First-principles data

copper(I) hexafluoroantimonate in #148 by r²SCAN -> density 4.18 g/cm³, energy above competing phases 59 meV/atom, cohesive energy 3.64 eV/atom
Br4MgS5 in #1 by r²SCAN+rVV10 -> density 2.92 g/cm³, energy above competing phases 73 meV/atom, cohesive energy 2.75 eV/atom
LiSr2BiSe (lithium strontium bismuth selenide) in #194 by r²SCAN -> density 5.18 g/cm³, energy above competing phases 39 meV/atom, cohesive energy 3.51 eV/atom
intermetallic NiIrSn in #194 by r²SCAN -> density 13.94 g/cm³, energy above competing phases 101 meV/atom, cohesive energy 5.06 eV/atom, states at Fermi level 0.69 per eV per atom
Zr3O3N2 in P-1 by r²SCAN -> density 5.03 g/cm³, cohesive energy 7.26 eV/atom
N4Pa3Sb in #166 by r²SCAN -> density 10.53 g/cm³, energy above competing phases 85 meV/atom, cohesive energy 6.89 eV/atom, states at Fermi level 0.18 per eV per atom
SbSe2 in #12 by r²SCAN+rVV10 -> density 5.69 g/cm³, energy above competing phases 44 meV/atom, cohesive energy 2.93 eV/atom
CuAu-ordered CuGaS2 in P-4m2 by r²SCAN+rVV10 -> density 4.47 g/cm³, energy above competing phases 10 meV/atom, cohesive energy 4.03 eV/atom; vs measured: CuGaS2 (gallite, I-42d): density = 4.35 g/cm³ (calculated from X-ray cell)
TiRu2Al5Si (titanium ruthenium aluminum silicide) in #5 by r²SCAN -> density 5.36 g/cm³, cohesive energy 4.98 eV/atom, states at Fermi level 0.445 per eV per atom
HfZrC in F-43m by r²SCAN -> density 9.19 g/cm³, energy above competing phases 12 meV/atom, cohesive energy 7.31 eV/atom, states at Fermi level 0.30 per eV per atom
Ni5ZnGe3 (nickel zinc germanide) in #193 by r²SCAN -> density 8.92 g/cm³, energy above competing phases 88 meV/atom, cohesive energy 4.22 eV/atom, states at Fermi level 0.37 per eV per atom
CoNi7 in Fm-3m by r²SCAN -> density 9.23 g/cm³, energy above competing phases 11 meV/atom, cohesive energy 4.66 eV/atom, states at Fermi level 1.00 per eV per atom
BiSSbSe2 in #187 by r²SCAN+D4 -> density 5.85 g/cm³, energy above competing phases 37 meV/atom
bcc molybdenum by r²SCAN -> density 10.18 g/cm³, energy above competing phases -2 meV/atom, cohesive energy 5.62 eV/atom, states at Fermi level 0.55 per eV per atom; vs measured: density = 10220 kg/m³ (>99% pure), cohesive energy = 6.83 eV per atom (sublimation energy)
Fe8AuAl in P4/mmm by r²SCAN -> density 8.86 g/cm³, energy above competing phases 32 meV/atom, cohesive energy 4.49 eV/atom, states at Fermi level 0.51 per eV per atom
CsGdZnSe3 (cesium gadolinium zinc selenide) in #63 by r²SCAN+rVV10 -> density 5.46 g/cm³, energy above competing phases -24 meV/atom, cohesive energy 4.12 eV/atom; vs measured: density = 5.439 g/cm³ (orthorhombic, 153 K, X-ray density from lattice parameters)
Y4NiS3 in P2/c by r²SCAN -> density 4.91 g/cm³, energy above competing phases 29 meV/atom, cohesive energy 5.54 eV/atom, states at Fermi level 0.40 per eV per atom
CsCu2O6RbSnTi in #11 by r²SCAN+rVV10 -> density 4.66 g/cm³, energy above competing phases 123 meV/atom, cohesive energy 4.78 eV/atom
intermetallic Mg3Pd2 in #127 by r²SCAN -> density 5.42 g/cm³, energy above competing phases 52 meV/atom, cohesive energy 3.22 eV/atom, states at Fermi level 0.41 per eV per atom
Ni7FeO8 in Fm-3m by r²SCAN+U -> density 6.65 g/cm³, energy above competing phases 24 meV/atom
intermetallic RhZnAl2 in #123 by r²SCAN -> density 6.59 g/cm³, energy above competing phases 94 meV/atom, cohesive energy 4.09 eV/atom, states at Fermi level 0.34 per eV per atom
B7F2N5O2 in #11 by r²SCAN+rVV10 -> density 2.29 g/cm³, energy above competing phases 29 meV/atom, cohesive energy 6.62 eV/atom
Zr5TiN4 (zirconium titanium nitride) in #8 by r²SCAN -> density 6.61 g/cm³, energy above competing phases 37 meV/atom, cohesive energy 6.82 eV/atom, states at Fermi level 0.39 per eV per atom
half-Heusler GePtTi in #216 by r²SCAN+rVV10 -> density 10.05 g/cm³, energy above competing phases -211 meV/atom, cohesive energy 5.99 eV/atom
La2TiO5 in Pnma by r²SCAN+U -> density 5.43 g/cm³, energy above competing phases -22 meV/atom; vs measured: density = 5500 kg/m³
ErScNi in Pm by BEEF-vdW -> density 7.19 g/cm³, states at Fermi level 1.10 per eV per atom
tripotassium sodium disulfate in #164 by r²SCAN -> density 2.73 g/cm³, energy above competing phases -4 meV/atom, cohesive energy 4.34 eV/atom; vs measured: density = 2.662 g/cm³ (glaserite)
Ta4Pt4In3Ga in P-43m by r²SCAN+rVV10 -> density 13.67 g/cm³, energy above competing phases 69 meV/atom, cohesive energy 6.26 eV/atom
Mg4Se3Te in #164 by r²SCAN+rVV10 -> density 4.41 g/cm³, energy above competing phases 43 meV/atom, cohesive energy 3.55 eV/atom
AlIr16Os16Ta16Zn15 in #217 by r²SCAN -> density 17.55 g/cm³, energy above competing phases 13 meV/atom, cohesive energy 6.67 eV/atom, states at Fermi level 0.26 per eV per atom
Bi23RuO37 (bismuth ruthenium oxide) in #1 by r²SCAN -> density 8.86 g/cm³, energy above competing phases 23 meV/atom, cohesive energy 3.94 eV/atom
Al5ILiSb5 in #31 by r²SCAN+rVV10 -> density 4.10 g/cm³, energy above competing phases 25 meV/atom, cohesive energy 3.38 eV/atom